First-principles data

ωB97M-V//ωB97X-D3(BJ) gives the gas-phase dissociation As(OEt)2 → As(OEt) + OEt (remark: not checked against measurements; a structure keeps a stray imaginary mode) a bond dissociation energy at 0 K of 2.98 eV.
PBE0-D3(BJ)//ωB97X-D3(BJ) predicts that Ti(SH)$_{3}$ → Ti(SH)$_{2}$ + SH (gas phase) (remark: not checked against measurements) has a bond dissociation energy at 0 K of 3.36 eV.
r2SCAN-D4//ωB97X-D3(BJ) gives the gas-phase dissociation AlF(NH2) → AlF + NH2 (remark: not checked against measurements) a bond dissociation energy at 0 K of 2.52 eV.
B2GP-PLYP-D3(BJ)//ωB97X-D3(BJ) gives the gas-phase dissociation TiCp(OMe)2 → Ti(OMe)2 + Cp (remark: not checked against measurements) a bond dissociation energy at 0 K of 4.09 eV.
r2SCAN-D4//ωB97X-D3(BJ) predicts that the gas-phase dissociation Ru(PhEt)(cod) → Ru(PhEt) + cod (PhEt: ethylbenzene, cod: 1,5-cyclooctadiene) (remark: not checked against measurements) has a bond dissociation energy at 0 K of 3.91 eV.
ωB97M-V//ωB97X-D3(BJ) predicts that the gas-phase dissociation HNiPr2 → NHiPr + iPr (parent molecule: diisopropylamine) (remark: not checked against measurements) has a bond dissociation energy at 0 K of 3.41 eV.
CCSD(T)//ωB97X-D3(BJ) predicts that IrBr(CO)$_{3}$ → IrBr(CO)$_{2}$ + CO (gas phase) (remark: not checked against measurements) has a bond dissociation energy at 0 K of 1.45 eV.
PBE0-D3(BJ)//ωB97X-D3(BJ) gives the gas-phase dissociation Hf(NMe2)2(OMe) → Hf(NMe2)(OMe) + NMe2 (remark: not checked against measurements) a bond dissociation energy at 0 K of 3.76 eV.
ωB97M-V//ωB97X-D3(BJ) predicts that the gas-phase dissociation Rh(OAc)3 → Rh(OAc)2 + OAc (remark: not checked against measurements) has a bond dissociation energy at 0 K of 3.01 eV.
CCSD(T)//ωB97X-D3(BJ) predicts that the gas-phase dissociation Si(iPr)Cl3 → SiCl3 + iPr (remark: not checked against measurements) has a bond dissociation energy at 0 K of 3.80 eV.
CCSD(T)//ωB97X-D3(BJ) gives the gas-phase dissociation IrMeCl → IrMe + Cl (remark: not checked against measurements; a ground state's spin is unsure) a bond dissociation energy at 0 K of 3.27 eV.
B2GP-PLYP-D3(BJ)//ωB97X-D3(BJ) gives HfF$_{4}$(C$_{2}$H$_{4}$) → HfF$_{4}$ + C$_{2}$H$_{4}$ (gas phase) (remark: not checked against measurements) a bond dissociation energy at 0 K of 0.38 eV.
PBE0-D3(BJ)//ωB97X-D3(BJ) predicts that the gas-phase dissociation BBr3(PMe3) → BBr2(PMe3) + Br (remark: not checked against measurements) has a bond dissociation energy at 0 K of 3.85 eV.
ωB97M-V//ωB97X-D3(BJ) predicts that the gas-phase dissociation Sn(CH2tBu)Cl3 → SnCl3 + CH2tBu (remark: not checked against measurements) has a bond dissociation energy at 0 K of 2.91 eV.
PBE0-D3(BJ)//ωB97X-D3(BJ) gives the gas-phase dissociation CF3SH → CF3 + SH (parent molecule: trifluoromethanethiol) (remark: not checked against measurements) a bond dissociation energy at 0 K of 3.17 eV.
ωB97M-V//ωB97X-D3(BJ) predicts that the MoHCl + Cl channel of gas-phase MoHCl$_{2}$ dissociation (remark: not checked against measurements) has a bond dissociation energy at 0 K of 3.94 eV.
PBE0-D3(BJ)//ωB97X-D3(BJ) gives the gas-phase dissociation AlMe(NCO) → AlMe + NCO (remark: not checked against measurements) a bond dissociation energy at 0 K of 3.87 eV.
ωB97M-V//ωB97X-D3(BJ) predicts that the gas-phase dissociation TiMeCl → TiMe + Cl (remark: not checked against measurements) has a bond dissociation energy at 0 K of 4.98 eV.
r2SCAN-D4//ωB97X-D3(BJ) predicts that the MoCl(OH) + Cl channel of gas-phase MoCl$_{2}$(OH) dissociation (remark: not checked against measurements) has a bond dissociation energy at 0 K of 4.23 eV.
ωB97M-V//ωB97X-D3(BJ) gives the gas-phase dissociation Sn(acac)2 → Sn(acac) + acac (acac: acetylacetonato) (remark: not checked against measurements) a bond dissociation energy at 0 K of 3.63 eV.
CCSD(T)//ωB97X-D3(BJ) predicts that Rh(NH$_{2}$)$_{3}$ → Rh(NH$_{2}$)$_{2}$ + NH$_{2}$ (gas phase) (remark: not checked against measurements) has a bond dissociation energy at 0 K of 2.99 eV.
r2SCAN-D4//ωB97X-D3(BJ) predicts that the gas-phase dissociation AuF → Au + F (remark: not checked against measurements) has a bond dissociation energy at 0 K of 3.16 eV.
CCSD(T)//ωB97X-D3(BJ) gives the Ag(NH$_{3}$) + Cl channel of gas-phase AgCl(NH$_{3}$) dissociation (remark: not checked against measurements) a bond dissociation energy at 0 K of 4.20 eV.
B2GP-PLYP-D3(BJ)//ωB97X-D3(BJ) gives the Ge(OH)$_{2}$ + H channel of gas-phase GeH(OH)$_{2}$ dissociation (remark: not checked against measurements) a bond dissociation energy at 0 K of 1.02 eV.